Calculated properties

[r²SCAN+U] tetragonal SrFeO4 (strontium ferrate(VI)) (I41/a, #88): bulk elastic modulus = 77 GPa
[rev-vdW-DF2] trigonal Pt7 Se6 Te2 (P-3m1, #164): formation energy from the elements = -0.29 eV/atom
[r²SCAN] BeTe (P42/mnm), (100) surface: E_vac − E_VBM = 5.67 eV
[r²SCAN+rVV10] rhombohedral Pb2 S1 Se1 (R-3m, #166): cell volume per atom = 27.6 Å³ per atom
[r²SCAN, with independent particles] Ti3Sn11O7 (P21), gap: HSE06, wavelength: 365, period: 100, width: 30, height: 150: index of refraction of the film at 365 nm = 3.32, thin-film extinction coefficient (k) at λ = 365 nm = 2.70
[r²SCAN+rVV10] Li2Mg12ScAlO16 (R-3m): net magnetic moment μ = 0.00 μB per atom
[r²SCAN+rVV10] orthorhombic Cr1 Cu1 Pb1 S3 (Cmcm, #63): formation energy from the elements = -0.69 eV/atom
[r²SCAN] tetragonal Ca2 Mo1 O18 Sr4 V5 (P4/mmm, #123) (remark: the magnetic order is undecided): largest atomic magnetic moment = 0.87 μ_B, net magnetization = 0.08 T, magnitude of the spin polarization at the Fermi level = 38 %